Simulation summary

ruthenium substituting for Sc at the Σ3 (112)[1-10] symmetric tilt grain boundary in L1₂ Al3Sc, solute concentration per unit boundary area: 0.61 nm⁻² by GGA-PBEsol (remark: not checked against measurements) => ΔE_seg, most stable site, referenced to the like site in bulk Al3Sc (negative for binding) -1.40 eV